r2SCAN meta-GGA run on InGaAsSb (P2221), (110) surface, 4.3 Å film finished: theoretical direct gap E_g,dir = 1.497 eV
GGA-PBEsol run on strontium magnesium fluoride SrMg₂F₆ (P3̄1m, trigonal), (101̄1) surface, 13.6 Å thick finished: mean nearest-neighbor separation = 2.012 Å, film thickness (nucleus to nucleus) = 12.47 Å, minimum atomic pair distance r_min = 1.906 Å
HSE06 hybrid DFT run on beryllium zinc telluride BeZn₃Te₄ (I4̄2m, tetragonal), substitutional Bi impurity at the Te site, site fraction 1/16 (remark: doubtful: it includes the strain energy of another functional's geometry) finished: substitution energy = 2.3 eV
HISS run on PdAu2Zn6 (C2/m) finished: density of states within about 0.2 eV of the Fermi energy = 0.165 states/eV per atom
MACE-MPA-0 (machine-learned potential) run on Ba-Mg-Pd-Zn compound BaMgPdZn (R3m, rhombohedral), neutral interstitial Pd, supercell size: 32 atoms, reference: pure elements finished: defect formation energy = -0.3 eV
HSE06 hybrid DFT run on Ti-Pd-Al compound Ti₃PdAl₂ (Cmmm, orthorhombic), substitutional Au impurity at the Pd site, site fraction 1/6 finished: density of states within about 0.4 eV of the Fermi energy = 0.693 states/eV per atom
GGA-PBEsol run on lanthanum manganese ruthenium phosphide LaMnRuP₂ (I4̄m2, tetragonal), neutral vacant La site, supercell size: 25 atoms, reference: pure elements finished: defect formation energy = 4.2 eV
r2SCAN meta-GGA run on Ni6Zn2N (P4/mmm) finished: density of states within about 0.4 eV of the Fermi energy = 0.715 states/eV per atom
vdW-DF-cx run on LaPdP (P63/mmc), Ba substituting for La, 1 in 8 (remark: doubtful) finished: density of states within about 0.4 eV of the Fermi energy = 0.216 states/eV per atom
HSE06 hybrid DFT run on Ti-V-Mo compound Ti₄VMo (Amm2, orthorhombic) finished: theoretical energy band gap = 0.0 eV
HSE06 hybrid DFT run on barium lanthanum tantalum oxide Ba₂LaTaO₆ (R3̄, rhombohedral), substitutional Au impurity at the Ta site, site fraction 1/4 finished: substitution energy = 11.7 eV
HSE06 hybrid DFT run on strontium calcium niobium oxide Sr₂CaNbO₆ (P2₁/c, monoclinic), neutral vacant O site (site 1 of 3), supercell size: 40 atoms, reference: pure elements (remark: doubtful: it includes the strain energy of another functional's geometry) finished: defect formation energy = -2.2 eV
GGA-PBEsol run on lanthanum yttrium aluminum oxide LaYAl₂O₆ (Imm2, orthorhombic) finished: E_mix (ref. LaAlO₃ and YAlO₃, both Imma) = 13.13 meV atom⁻¹
AM05 run on iron platinum palladium silicide Fe₂PtPdSi₂ (P4mm, tetragonal), substitutional Cr impurity at the Fe site, site fraction 1/8 (remark: doubtful: it includes the strain energy of another functional's geometry) finished: substitution energy = 1.1 eV
GGA-PBEsol run on InSbTe2 (R-3m), (10-10) surface, 6.4 Å film finished: ionization potential (IP) = 4.7 eV
HSE06 hybrid DFT run on lanthanum bismuth selenide La₃Bi₂Se (P3̄m1, trigonal), (101̄0) surface, 11.7 Å thick finished: work function φ = 3.1 eV
SOGGA run on titanium tungsten carbide Ti₂W₂C₃ (C2/m, monoclinic), (001) surface, 10.3 Å thick finished: density of states within about 0.2 eV of the Fermi energy = 0.505 states/eV per atom
GGA-PBEsol run on Zr-Mn-Rh compound Zr₂MnRh (P4/mmm, tetragonal), (110) surface, 11.3 Å thick finished: density of states within about 0.2 eV of the Fermi energy = 0.767 states/eV per atom, spin polarization around the Fermi energy = -41.07 %, highest spin moment of any atom = 2.415 μ_B
r2SCAN meta-GGA run on BeCdZn2S4 (Cm) finished: a-axis length = 25.23 Å, lattice constant b = 3.789 Å, c-axis lattice parameter = 6.596 Å
r2SCAN meta-GGA run on Ca-La-Sn compound Ca₃La₃Sn₄ (Amm2, orthorhombic), substitutional Y impurity at the La site (site 1 of 2), site fraction 1/9 finished: a-axis length = 4.734 Å, lattice constant b = 11.69 Å, c-axis lattice parameter = 11.63 Å, average of the 6 shortest interatomic distances from the doping site = 3.346 Å, ΔV_atom/V_atom = -1.023 %
GGA-PBEsol run on MgNbCo2 (P4/mmm), (110) surface, 8.6 Å film finished: density of states within about 0.2 eV of the Fermi energy = 0.604 states/eV per atom, highest spin moment of any atom = 0.000 μ_B
SevenNet-l3i5 (machine-learned potential) run on Au3In2Bi (Cmcm) finished: formation energy per atom = -0.2 eV atom⁻¹
mBEEF run on chalcopyrite CuGaS₂ (I4̄2d, tetragonal), substitutional Pt impurity at the Ga site, site fraction 1/8 (remark: doubtful: the moment doesn't fit the electron count, so bands are partly filled on this k-mesh) finished: M_tot per cell = 1.593 μ_B, highest spin moment of any atom = 0.521 μ_B
r2SCAN meta-GGA run on Hf-Ru-Al compound Hf₂RuAl₃ (R3̄m, rhombohedral), neutral vacant Hf site, 24 atoms per supercell finished: density of states within about 0.4 eV of the Fermi energy = 0.655 states/eV per atom
HSE06 hybrid DFT run on hexagonal BN finished: theoretical largest eigenvalue gap in the neighborhood of the Fermi level = 5.534 eV, theoretical energy gap between occupied and unoccupied states = 5.534 eV [lab value: band gap = 6.0 eV (hexagonal (α-BN), approximate)]
GGA-PBEsol run on Pb2SeS (P4/mmm), As substituting for Se, under +0.75% of biaxial strain in the (001) plane, 1 in 8 finished: a-axis length = 4.281 Å, c-axis lattice parameter = 5.969 Å, average of the 6 shortest interatomic distances from the doping site = 2.962 Å, ΔV_atom/V_atom = -0.426 %
r2SCAN meta-GGA run on Ba-Sr compound Ba₃Sr (C2/m, monoclinic), (100) surface, 12.2 Å thick finished: mean nearest-neighbor separation = 4.433 Å, film thickness (nucleus to nucleus) = 9.694 Å, minimum atomic pair distance r_min = 4.365 Å
MGGAC run on Ag2TeI6 (P-31m), sheet, 4 layers finished: conduction band minimum below the vacuum level = 4.4 eV
v2-sregTM run on hafnium rhodium phosphide HfRhP (P31m, trigonal), neutral vacant P site (next to 6 Hf and 3 Rh), 27 atoms per supercell finished: density of states within about 0.4 eV of the Fermi energy = 0.551 states/eV per atom
ωB97X run on gallium aluminum arsenide Ga₇AlAs₈ (R3, rhombohedral) finished: theoretical largest eigenvalue gap in the neighborhood of the Fermi level = 3.757 eV, theoretical energy gap between occupied and unoccupied states = 3.757 eV
DFT-LDA run on rhodium aluminum germanide RhAl₆Ge₂ (P6̄2m, hexagonal), (101̄0) surface, 5.8 Å thick finished: density of states within about 0.2 eV of the Fermi energy = 0.395 states/eV per atom
r²SCAN+D3(BJ) run on Sb₂Bi₂Se₃Te₃ (Cm, monoclinic) finished: V/N = 31 Å³/atom